K2LiAg3V2O8 (space group P-4, tetragonal) by PBEsol (remark: doubtful: the cell and its end members may not have kept one structure) => E_mix (ref. KAg2VO4 and KLi2VO4, both I-42m) 0.062 meV/atom